Simulation summary

HfO₂ (amorphous, 6.7 surface OH per nm²), C atom (bonded to 3 H and C; one of 2 alike) of intact adsorbed acetylacetone (enol), at a coverage of 0.84/nm²
functional: PBEsol ΔSCF on r2SCAN+rVV10 geometries
remark: its lab check passed, but had no case like this; one small patch, and a learned potential made the glass
core-level C 1s binding energy (from the vacuum level of the adsorbate-free surface, calibrated to one measured line): 289.86 eV